Simulation summary

Within DFT-r2SCAN, a substitutional Cl impurity at the S site (site 1 of 3) in Y3CuSiS7 (space group P63, hexagonal) (sublattice concentration 1/28) is found to have a substitution energy E_sub of 1.29 eV.
Ca substituting for Mg (site 1 of 2) in Mg3WPt12 (space group P4/mmm) (1 in 6) was studied in DFT-PBEsol, where its substitution energy E_sub equals 0.15 eV.
Sb substituting for Mo (3-fold site) in MoReS3Te (space group Pm) (1 in 4) was studied in SOGGA (remark: doubtful: it includes the strain energy of another functional's geometry), where its substitution energy E_sub equals 3.34 eV.
Within SevenNet-l3i5 (machine-learned potential), a substitutional Hg impurity at the Al site (next to 1 Al and 4 Au) in Ba2Au2Al6Si3 (space group I4mm, tetragonal) (sublattice concentration 1/12) is found to have a substitution energy E_sub of 0.76 eV.
A substitutional La impurity at the Y site in double perovskite Ba2YSbO6 (sublattice concentration 1/4) was studied in DFT-HSE06, where its substitution energy E_sub equals 1.24 eV.
A substitutional P impurity at the S site in ZrS (space group P4/nmm, tetragonal) (sublattice concentration 1/16) was studied in vdW-DF-cx (remark: doubtful: it includes the strain energy of another functional's geometry), where its substitution energy E_sub equals 0.88 eV.
Within r²SCAN+SOC, a substitutional Pb impurity at the Sn site (site 2 of 3) in La4GaSn3 (space group Pmm2, orthorhombic) (sublattice concentration 1/12) (remark: doubtful: it includes the strain energy of another functional's geometry) is found to have a substitution energy E_sub of 0.25 eV.
A substitutional Sb impurity at the Se site (site 2 of 3) in Sn2GeS3Se3 (space group P3m1, trigonal) (sublattice concentration 1/12) was studied in HSE06+D3(BJ), where its substitution energy E_sub equals 1.65 eV.
A substitutional Sb impurity at the Te site (site 3 of 3) in 1T'-TaTe2 (space group C2/m, monoclinic) (sublattice concentration 1/18) was studied in r²SCAN+D3(BJ), where its substitution energy E_sub equals 0.98 eV.
A substitutional Cs impurity at the Ba site in Ba2BiTaO6 (space group R-3, rhombohedral) (sublattice concentration 1/8) was studied in DFT-PBEsol (remark: doubtful), where its substitution energy E_sub equals 3.51 eV.
A substitutional Zr impurity at the Hf site in HfTiAsP (space group P-6m2, hexagonal) (sublattice concentration 1/8) was studied in optB88-vdW (remark: doubtful: it includes the strain energy of another functional's geometry), where its substitution energy E_sub equals -0.29 eV.
A substitutional Cl impurity at the O site (5-fold site) in perovskite YVO3 (space group Pnma, orthorhombic) (sublattice concentration 1/24) was studied in DFT-r2SCAN, where its substitution energy E_sub equals 4.06 eV.
Within DFT-r2SCAN, a substitutional Pt impurity at the Mo site in A15 Mo3Ge (sublattice concentration 1/24) is found to have a substitution energy E_sub of 1.27 eV.
Within MACE-MPA-0 (machine-learned potential), a substitutional S impurity at the Se site in 1T-VSe2 (sublattice concentration 1/18) (remark: doubtful: it includes the strain energy of another functional's geometry) is found to have a substitution energy E_sub of -0.14 eV.
Within mBEEF, a substitutional Rh impurity at the Pt site in cooperite (PtS) (sublattice concentration 1/16) (remark: doubtful: it includes the strain energy of another functional's geometry) is found to have a substitution energy E_sub of 0.28 eV.
A substitutional Ni impurity at the Pd site (next to 4 Ag and 8 Pd) in Pd6AuAg (space group P4/mmm, tetragonal) (sublattice concentration 1/24) was studied in DFT-PBEsol, where its substitution energy E_sub equals 0.41 eV.